Simulation summary

rhombohedral PbZn4SeTe4 in R3m | PBEsol | electron effective mass m* 0.63 m_e
orthorhombic SnSi2O6 in C222 | mBJ | electron effective mass m* 0.81 m_e
rhombohedral MoSeTe in R3m | r²SCAN | electron effective mass m* 0.53 m_e
rhombohedral InAlSn2O6 in R3 | PBEsol | electron effective mass m* 1.30 m_e
argutite (GeO2), +0.8% [100] uniaxial strain | WC | electron effective mass m* 0.19 m_e
tetragonal CsRbSn2Cl6 in P4/mmm | PBE | electron effective mass m* 0.20 m_e
Hf2ZrTiS8, 2D slab | PBEsol | electron effective mass m* 0.53 m_e
Sc2GaAl3N6 in P-1 | LAK | electron effective mass m* 0.44 m_e
trigonal Al3PAs2 in P3m1, at the lattice parameters of Ga3PAs2 | PBE | electron effective mass m* 0.33 m_e
SnWO5 in Pmn21 | WC | electron effective mass m* 0.60 m_e
tetragonal Y2ScAlO6 in P4/mmm | LAK | electron effective mass m* 0.52 m_e
tetragonal BaSrZr2O6 in P4/mmm, at 4.5 GPa | PBEsol | electron effective mass m* 0.47 m_e